First-principles data

formula, space group, case, theory, remark, result
a free-standing (100) film of 8 cation layers cut from tetragonal (P42/nmc) Hf0.5Zr0.5O2, -, "indexed on a 3.6 × 3.6 × 5.2 Å cell, Hf and Zr in alternate planes, with 1 × (O replaced by 2 F) on each face per 37 Å² cell", r2SCAN+rVV10, not checked against measurements; it may have no barrier to the lower form; only metastable, "cation interlayer distance d_1,2, counted from the surface and averaged over the two sides of the slab 1.478 Å; cation interlayer distance d_2,3, counted from the surface and averaged over the two sides of the slab 2.016 Å; cation interlayer distance d_3,4, counted from the surface and averaged over the two sides of the slab 1.668 Å; cation interlayer distance d_4,5, counted from the surface and averaged over the two sides of the slab 1.902 Å"
"Hf0.5Zr0.5O2 with molybdenum on 12.5% of its cation sites and charge-compensating vacancies on 6.25% of its cation sites, in the polar orthorhombic Pca2_1 phase", -, "stress-free, single Zr14Hf12Mo4O64 special quasirandom structure, collective polarization reversal through the nonpolar tetragonal intermediate", r2SCAN+rVV10, not checked against measurements; the tetragonal structure is distorted, "barrier height for polarization switching 61.1 meV per formula unit; energy difference between the reversed and initial states at fixed dopant positions 20.8 meV per formula unit; spontaneous polarisation along c, taken as half the switched charge 35.4 μC/cm2"
gas-phase ligand exchange Ni(CH2CHCH2)Cp + Al(CH3)2Cl → NiCpCl + Al(CH2CHCH2)(CH3)2, -, -, PBE0-D3(BJ)//ωB97X-D3(BJ), not checked against measurements; spin-contaminated, 298 K enthalpy of the transition structure for elementary step 1 of 2 on the singlet PES relative to infinitely separated reactants 4.5 kJ mol⁻¹
Au, Fm-3m, "free-standing 0.56 nm diameter [111] nanowire, 10 atoms per repeat", RPBE on rescaled r2SCAN geometries, this method missed its lab check on elements' work functions; partly reconstructed from the ideal cut, workfunction ϕ 5.01 eV
beta-Si3N4 (0001) with 6.0 OH and 6.0 NH groups per nm², -, "tricarbonyl(cycloheptatriene)molybdenum adsorbed, surface cell area 1.50 nm²", rev-vdW-DF2//r2SCAN+rVV10, not checked against measurements; the slab has a lower form, energy change on adsorption of the intact molecule (negative if bound) -0.66 eV
F-loss channel forming SiF(OSiH3)⁻ in DEA to gaseous SiF2(OSiH3), -, -, CCSD(T)//ωB97X-D3(BJ), not checked against measurements, thermochemical threshold at 0 K 4.35 eV
Pt(111) (clean surface), -, "C atom (in C9H9O3Ru; bonded to O and Ru, and to Pt of the surface; one of 2 alike) of the adsorbed product of the step Ru(dmbd)(CO)3 → C9H9O3Ru* + H* (Ru(dmbd)(CO)3 dissociates at a C-H bond of one of the diene's methyls; dmbd = 2,3-dimethylbutadiene), at a coverage of 0.94/nm²", r2SCAN ΔSCF on r2SCAN+rVV10 geometries, "its lab check passed, but had no case like this; the program warned about the relaxation's electronic state; the product may have lower forms", "E_B(C 1s) (E_F = 0, calibrated to one experimental line) 285.77 eV"
the reaction cyclo[CCCCH(O)CHCH]* → CCHCHCH(O)CC* on Mo(321), -, -, harmonic transition-state theory on RPBE//rev-vdW-DF2, "the barrier may be too low, as DFT didn't follow the whole path", log₁₀ of the forward rate constant k_f (s⁻¹) at 200 °C 6.3; log₁₀ of the forward rate constant k_f (s⁻¹) at 300 °C 7.5; log₁₀ of the forward rate constant k_f (s⁻¹) at 400 °C 8.3; log10 of the reverse rate constant in s⁻¹ at 300 °C 3.0
a-Al2O3 (7.2 OH/nm²), -, "dicarbonyl(methylcyclopentadienyl)(nitrosyl)molybdenum adsorbed on a full inhibitor layer of acetic acid (bound by AcOH + OH* → C2H3O2* + H2O; 5.4 per nm²), lateral cell area 1.11 nm², under 10 Pa of gas", transition-state theory on ωB97M-V//r2SCAN+rVV10, not checked against measurements; one patch of a glass that a learned potential made; the reference layer relaxed to a lower form; the slab has a lower form; with estimated vibrations, "log10 of the fractional coverage of physisorbed or chemisorbed intact molecules in equilibrium with the gas at 250 °C, not counting reactions -7.5"
F_O defect in a-In-Ga-Zn-O with a cation ratio of In:Ga:Zn = 3:1:2, -, "nearest neighbors of the original O atom: Zn (1.98 Å), Ga (2.01 Å), In (2.08 Å), In (2.18 Å), E_F = E_C, vs. ½F2 and ½O2", HSE06 (relaxed in HSE06), a learned potential made the glass; not checked against measurements; one site in one model; may include the glass's own relaxation, E_f (q = +1) -0.67 eV; E_f (q = -1) 0.28 eV
diamond cubic Si, -, "Ga–Fe complex (Ga_{Si}–Fe_{i}), charge +1, spin 2, about Cs symmetry, nucleus: Fe with 1 Ga at 2.43 Å and 9 Si at 2.46 to 2.89 Å, part of the defect and with the most spin", DD-PBE0 on HSE06 geometries, "transition-metal guests' couplings missed their lab check; the orbital term is left out, and may be large", isotropic ⁵⁷Fe hyperfine coupling constant A_iso -10.6 MHz; ⁵⁷Fe dipolar hyperfine parameter A_dip (A∥ = A_iso + 2A_dip) -1.80 MHz
adsorbed S atom on suspended single-layer penta-PdS2, -, -, HSE06, not checked against measurements, binding energy of the free neutral atom to the sheet (positive if bound) 1.98 eV
Gd-doped tetragonal (P42/nmc) ZrO2 with Gd on 6.25% of cation sites and compensating vacancies on 1.56% of O sites, -, "epitaxial constraint: polar phase (111), biaxial strain +2%, orientation of lowest energy for this phase, 1 SQS, Zr30Gd2O63", r2SCAN, "not checked against measurements; the tetragonal cell is distorted, and is tetragonal only on average", direction-averaged optical permittivity 4.96
polar orthorhombic (Pca21) ZrO2 with In on 6.25% of the cation sites and Nb on 6.25% of the cation sites, -, "stress-free, one quasi-random Zr28In2Nb2O64 cell", r2SCAN, not checked against measurements, direction-averaged optical permittivity 5.10
monoclinic HfO2, -, "Mn at the Hf position (Mn_{Hf}), spin state with total moment 3 μB for defect charge 0 and 4 μB for defect charge -1", HISS, "such barriers missed their lab check, and real ones can be far lower", "activation barrier for capture of an electron at charge 0, Marcus model 1.69 eV"
monoclinic Ga2O3, -, "Cr at the Ga position (Cr_{Ga}), Ga(oct) site, charge state 0, spin S = 3/2, [defect] = 1 × 10²⁰ cm⁻³, directional average", r2SCAN + T-matrix and Boltzmann transport, this method missed its lab check; leaves out scattering by the defect's spin or reorientation, "κ_L (300 K, defect mass perturbation only) 18.6 W m-1 K-1; κ_L (300 K, defect IFC perturbation only) 18.4 W m-1 K-1"
bare W(110) slab, -, "HfCl4 adsorbed on a full inhibitor layer of ethanethiol (bound by EtSH → C2H5S* + ½ H2; 6.1 per nm²), less one molecule per cell,, surface cell area 1.48 nm²", transition-state theory on r2SCAN+rVV10, not checked against measurements; it binds more strongly between the inhibitors; rates may be too high at low temperature; with estimated vibrations, Arrhenius activation energy of molecular desorption at 250 °C 0.43 eV; log10 of the prefactor of molecular desorption in s⁻¹ at 250 °C 16.5; log10 of the rate constant for non-dissociative desorption in s⁻¹ at 150 °C 11.4; log10 of the rate constant for non-dissociative desorption in s⁻¹ at 250 °C 12.4; log10 of the rate constant for non-dissociative desorption in s⁻¹ at 350 °C 13.0
orthorhombic TiSi2, Cmcm, "F substituting for Si in an off-center position, 4c silicon site, first neighbor another silicon atom 2.38 Å away", PBEsol + defect scattering theory, not checked against measurements, direction-averaged residual resistivity per atomic percent in the dilute limit 55.8 μΩ cm per at.%
V_O in amorphous In-Ga-O (In:Ga = 1:1 at. ratio), -, model 2 (180 atoms/cell), HSE06 (relaxed in HSE06), a learned potential made the glass; not checked against measurements; corrected for the glass's own relaxation, long-range E_m from the lowest-energy site in the +2 charge state 1.18 eV
Si–N bond cleavage by HF together with H3O⁺ in the silicon nitride cluster model Si(NHSiH3)(NH2)2-NH2 in aqueous solution, -, "3 additional explicit water molecules, 1 M preassociated etchant, associative pathway", LC-ωPBE-D3(BJ)/SMD//B3LYP-D4, this method missed its lab check, "Gibbs free energy of TS4 (Si–F bond formation) relative to the separated reactants at 25 °C -77.6 kJ mol⁻¹; G_rel of the 4th intermediate (adduct, 25 °C, separated reactants as reference) -162.9 kJ mol⁻¹; Gibbs free energy of the fifth transition state (Si–N bond cleavage) relative to the separated reactants at 25 °C -125.0 kJ mol⁻¹; G_rel of the product complex (25 °C, reference: infinitely separated reactants) -158.4 kJ mol⁻¹"
gaseous AlBr3(C2H4)⁺, -, "doublet, cation of: tribromo(ethylene)aluminium", ωB97X-D3(BJ), -, smallest Br-Al-C2H4 angle 107 degrees; largest Br-Al-C2H4 angle 109 degrees
aqueous Si-O scission with HF2⁻ as the etching species (SiF3-OSiH3 cluster for SiO2), -, "3 added explicit waters, c(etchant) = 1 mol/L, along the associative path", ωB97M-V/C-PCM//B3LYP-D4, "this method missed its lab check; rough, as its top isn't a saddle", Gibbs free energy of activation ΔG‡ at 25 °C for the greatest climb from the reactants or any previously reached minimum 28.1 kJ mol⁻¹; per-bond log10 TST rate (rate in s⁻¹) for 1 M etchant at T = 25 °C 7.9
free-standing fluorite (Fm-3m) CeO2(100) slab with 8 cation layers, -, adsorbate-free, r2SCAN+rVV10, not checked against measurements, "effective coordination number in cation layer 1 from the surface, averaged over both faces 5.4; effective coordination number in cation layer 2 from the surface, averaged over both faces 7.5; effective coordination number in cation layer 3 from the surface, averaged over both faces 7.9; effective coordination number in cation layer 4 from the surface, averaged over both faces 8.0"
amorphous InGaZnO4, -, "O atom (of a hydroxyl; neighbours Ga at 1.88 Å (which has 4 O), Zn at 2.10 Å (5 O), Zn at 2.23 Å (5 O); H at 0.973 Å; 0.97 Å from the defect) at interstitial H (charge +1; as a hydroxyl; nearest metals Ga at 2.4 Å, Zn at 2.5 Å, Zn at 2.7 Å, Zn at 2.8 Å and Ga at 2.9 Å)", r2SCAN ΔSCF, "a learned potential made the glass; includes a lasting rearrangement of the glass; without the cell's charged background, about 0.2 eV higher per unit of positive charge", O 1s core-level binding energy shift relative to the O average in the defect-free film 1.80 eV
carbon adatom on oxygen-precovered iridium (211) (3.7 × 10¹⁴ O atoms/cm²), -, supercell area of 1.09 nm², rev-vdW-DF2, -, minimum bond length from adsorbed-species carbon to surface iridium 2.00 Å
the reaction Co(Cp)* → Co* + (Cp)* on Co(0001), -, -, r2SCAN+rVV10//rev-vdW-DF2, this method puts whole depositions too far uphill, energy of reaction with all species adsorbed separately 0.10 eV
the reaction CHC(C)OH* → CHC(C)O* + H* on Rh(211), -, -, rev-vdW-DF2, -, "stretched O-H bond length in the TS geometry (bond breaking) 1.46 Å; ν_imag of the transition state (magnitude, slab frozen) 1112 cm⁻¹; net atomic Bader charges summed over the adsorbate in the transition state -0.50 e; zero-point energy correction to the forward activation energy -0.18 eV"
a-SiO2 (4.1 OH/nm²), -, "reaction O-[C4H12NSi]* + Hf(MeCp)2Me2 → O-Hf(MeCp)2Me* + [C4H12NSi]Me (Hf(MeCp)2Me2 = dimethylbis(methylcyclopentadienyl)hafnium) at a full inhibitor layer of bis(dimethylamino)dimethylsilane (bound by SiMe2(NMe2)2 + H* → SiC4H12N* + C2H7N; 2.1 per nm²), surface cell area 1.45 nm²", HSE06-D3(BJ)//r2SCAN+rVV10, not checked against measurements; one patch of a glass that a learned potential made; the slab has a lower form, "reaction energy with the products still adsorbed, referenced to the separated reactants 0.27 eV; overall energy change of reaction from isolated reactants to isolated products -0.21 eV"
cubic BN, F-43m, "Cr at the B position (Cr_{B}), lowest-energy structure taken separately for each charge", DD-r2SCAN, not checked against measurements, "lowest principal value of the force dipole tensor at defect charge q = 0 (positive when it dilates the crystal) 21.5 eV; middle principal value of the elastic dipole tensor P_ij at q = 0 (positive = expands the crystal) 23.1 eV; P_1 in the 0 charge state (elastic dipole principal values ordered P_1 ≥ P_2 ≥ P_3, positive for dilatation of the crystal) 35.7 eV"
gas-phase dissociative ionization e⁻ + InMe2(CH2tBu) → InMe2⁺ + CH2tBu + 2 e⁻, -, -, r2SCAN-D4//ωB97X-D3(BJ), not checked against measurements, thermochemical threshold at 0 K 8.21 eV
gaseous ZnMe(SiH3)⁻, -, "doublet, anion of: methyl(silyl)zinc", ωB97X-D3(BJ), the ion is at best metastable, Zn-C internuclear distance 2.027 Å; Zn-Si internuclear distance 2.439 Å; C–Zn–Si angle 132 °
gas-phase reaction MoCp2 + Si(NH2)4 → MoH(NHSi(NH2)3)Cp2, -, second reactant: a molecular model of an amino group; surface modeled: silicon nitride, ωB97M-V//ωB97X-D3(BJ), not checked against measurements, "ΔH_r(T = 298 K) -48.4 kJ mol⁻¹; ΔG_rxn (100 °C, 1 bar) 23.7 kJ mol⁻¹; ΔG_rxn (200 °C, 1 bar) 43.2 kJ mol⁻¹; ΔG_rxn (300 °C, 1 bar) 62.6 kJ mol⁻¹; ΔG_rxn (400 °C, 1 bar) 81.8 kJ mol⁻¹"